First-principles data

- CH3C(O)CHC(C)O_ads → CH3C(O)CHCC_ads + O_ads on silicon-terminated CoSi2(111): RPBE//rev-vdW-DF2 (remark: the surface itself rearranges) reaction barrier measured from the adsorbed reactant 0.87 eV
- formation of acac* and Si(CH3)3* from Si(CH3)3(OC(CH3)(CHC(CH3)(O)))* on the (110) surface of molybdenum, acac: acetylacetonate: RPBE//rev-vdW-DF2 (remark: it probably has a faster way to split) reaction barrier measured from the adsorbed reactant 0.85 eV, Ea,app (from the gas-phase reactant) 0.13 eV
- loss of one H atom from adsorbed HCOO to the Ru(10-15) surface, leaving CO2* and H*: r²SCAN+rVV10//rev-vdW-DF2 (remark: the same calculation in rev-vdW-DF2 missed its lab check) reaction barrier measured from the adsorbed reactant 1.04 eV
- surface reaction CH3NCH2(a) → CH3NCH(a) + H(a) on the N termination of ε-TaN(10-11): rev-vdW-DF2 (remark: this method missed its lab check) reaction barrier measured from the adsorbed reactant 0.47 eV, Ea,app (from the gas-phase reactant) -2.78 eV
- the reaction cyclo[C(CH2CH3)(SiI2)CHCHCHCH]* → cyclo[C(CH2CH3)(SiI)CHCHCHCH]* + I* on Ni/Si-terminated NiSi(111): r²SCAN+rVV10//rev-vdW-DF2 (remark: the same calculation in rev-vdW-DF2 missed its lab check) reaction barrier measured from the adsorbed reactant 0.15 eV
- SiICH3(ads) → SiCH3(ads) + I(ads) on TiSi(210) (Si termination, b < c < a setting): r²SCAN+rVV10//rev-vdW-DF2 (remark: the same calculation in rev-vdW-DF2 missed its lab check; the top lies below the separated reactants or products) reaction barrier measured from the adsorbed reactant 0.18 eV
- loss of one H atom from adsorbed H2O2 to the Rh(111) surface, leaving OOH* and H*: r²SCAN+rVV10//rev-vdW-DF2 (remark: the same calculation in rev-vdW-DF2 missed its lab check; only an estimate, as no saddle converged; the slab's lower magnetic state isn't used; further bonds break past the saddle) reaction barrier measured from the adsorbed reactant 0.42 eV, Ea,app (from the gas-phase reactant) -0.37 eV
- cyclo[CH(SiH2)CHCHCHCH](ads) → Cp(ads) + SiH2(ads) on the Si-terminated (111) surface of C54-TiSi2: r²SCAN+rVV10//rev-vdW-DF2 (remark: the same calculation in rev-vdW-DF2 missed its lab check) reaction barrier measured from the adsorbed reactant 0.47 eV
- the reaction SiH3N(C(CH3)(NCH(CH3)2))(CH(CH3)2)* → iPr-amd* + SiH3* on Si-terminated NiSi2(111), iPr-amd: N,N'-diisopropylacetamidinate: r²SCAN+rVV10//rev-vdW-DF2 (remark: the same calculation in rev-vdW-DF2 missed its lab check) reaction barrier measured from the adsorbed reactant 0.26 eV, Ea,app (from the gas-phase reactant) -0.42 eV
- CH2CH* dissociation to CH2* + CH* on β-Mo2N(001) (Mo/N termination): r²SCAN+rVV10//rev-vdW-DF2 (remark: the same calculation in rev-vdW-DF2 missed its lab check) reaction barrier measured from the adsorbed reactant 0.80 eV
- CH2CHCH2* → CH2CHCH* + H* step on the Ni-terminated δ-Ni2Si(100) slab (axes b < a < c): rev-vdW-DF2 (remark: this method missed its lab check) reaction barrier measured from the adsorbed reactant 0.92 eV
- reaction Ti(N(CH3)2)2(NH2)* → Ti(N(CH3)2)2* + NH2* on N/Ti-terminated TiN(100): optB88-vdW//rev-vdW-DF2 (remark: the same calculation in rev-vdW-DF2 missed its lab check) reaction barrier measured from the adsorbed reactant 1.38 eV
- the reaction IrH(CO)* → Ir(CO)* + H* on Ir(111): optB88-vdW//rev-vdW-DF2 (remark: the same calculation in rev-vdW-DF2 missed its lab check) reaction barrier measured from the adsorbed reactant 0.31 eV
- the reaction SiClN(CH3)2* → N(CH3)2* + SiCl* on Si-terminated tetragonal WSi2(112): optB88-vdW//rev-vdW-DF2 (remark: the same calculation in rev-vdW-DF2 missed its lab check) reaction barrier measured from the adsorbed reactant 0.16 eV
- the reaction CH3CH(CH2)CH3* → CH3CH(CH)CH3* + H* on Al/Ni-terminated NiAl(110): RPBE//rev-vdW-DF2 reaction barrier measured from the adsorbed reactant 0.90 eV
- the reaction COH* → CO* + H* on Ru/Si-terminated CsCl-type RuSi(110): r²SCAN+rVV10//rev-vdW-DF2 (remark: the same calculation in rev-vdW-DF2 missed its lab check) reaction barrier measured from the adsorbed reactant 0.82 eV
- dissociation of adsorbed SiH2Cl into adsorbed SiH2 and Cl on Mo/Si-terminated tetragonal MoSi2(110): optB88-vdW//rev-vdW-DF2 (remark: the same calculation in rev-vdW-DF2 missed its lab check) reaction barrier measured from the adsorbed reactant 0.11 eV
- CH3CH2CHC* ⟶ CH3CHCHC* + H* at the Al-terminated (110) facet of γ-phase TiAl: RPBE//rev-vdW-DF2 reaction barrier measured from the adsorbed reactant 1.10 eV
- reaction Cu(dmap)* → Cu(CH3N(CH3)CH2C(CH3)O)* + H* on Al-terminated θ-CuAl2(001), dmap: 1-dimethylamino-2-propoxide: optB88-vdW//rev-vdW-DF2 (remark: the same calculation in rev-vdW-DF2 missed its lab check; the barrier may be too low, as DFT didn't follow the whole path) reaction barrier measured from the adsorbed reactant 1.66 eV
- reaction Cu(CF3C(O)CC(CF3)O)(hfac)* → Cu(hfac)* + CF3C(O)CC(CF3)O* on Cu(111), hfac: hexafluoroacetylacetonate: optB88-vdW//rev-vdW-DF2 (remark: the same calculation in rev-vdW-DF2 missed its lab check; the saddle has no imaginary mode on a rigid slab; the top lies below the separated reactants or products) reaction barrier measured from the adsorbed reactant 0.13 eV
- decomposition of HfHN* into HfH* and N* over Hf/N-terminated HfN(100): r²SCAN+rVV10//rev-vdW-DF2 (remark: the same calculation in rev-vdW-DF2 missed its lab check; the program warned about an electronic state; the saddle has no imaginary mode on a rigid slab) reaction barrier measured from the adsorbed reactant 2.92 eV